Q: What does DFT (r2SCAN) give for sodium tantalum oxide (NaTaO3) (R-3)?
A: The strongest Raman line above 50 cm⁻¹ is 732 cm⁻¹, the scattering efficiency of the strongest Raman line above 50 cm⁻¹ is 194.4 10⁻⁹ per cm and steradian, the scattering efficiency of all the Raman lines above 50 cm⁻¹, longitudinal ones aside is 444.5 10⁻⁹ per cm and steradian, the share of the strongest Raman line in the area of all above 50 cm⁻¹, longitudinal ones aside is 44 % and the highest vibration at Γ, without the longitudinal shift is 797 cm⁻¹.

Q: What does optB86b-vdW give for scheelite-type RbReO4?
A: The strongest Raman line above 50 cm⁻¹ is 966 cm⁻¹ and the highest vibration at Γ, without the longitudinal shift is 967 cm⁻¹.

Task: estimate the r²SCAN+rVV10 result for niobium oxide (Nb2O5) (C2/m) (remark: with a line 98% as strong at 321 cm⁻¹).
Answer: strongest Raman line above 50 cm⁻¹ 795 cm⁻¹

Task: estimate the r²SCAN+D4 result for OH2I2 (P2_1).
Answer: strongest Raman line above 50 cm⁻¹ 193 cm⁻¹, scattering efficiency of the strongest Raman line above 50 cm⁻¹ 5379.1 10⁻⁹ per cm and steradian, scattering efficiency of all the Raman lines above 50 cm⁻¹, longitudinal ones aside 11367.1 10⁻⁹ per cm and steradian, share of the strongest Raman line in the area of all above 50 cm⁻¹, longitudinal ones aside 47 % and highest vibration at Γ, without the longitudinal shift 3707 cm⁻¹

Q: What does r²SCAN+rVV10 give for Ga(SO4)F (Cm)?
A: The strongest Raman line above 50 cm⁻¹ is 1025 cm⁻¹, the scattering efficiency of the strongest Raman line above 50 cm⁻¹ is 39.2 10⁻⁹ per cm and steradian, the scattering efficiency of all the Raman lines above 50 cm⁻¹, longitudinal ones aside is 164.4 10⁻⁹ per cm and steradian, the share of the strongest Raman line in the spectrum's area is 24 % and the highest vibration at Γ, without the longitudinal shift is 1164 cm⁻¹.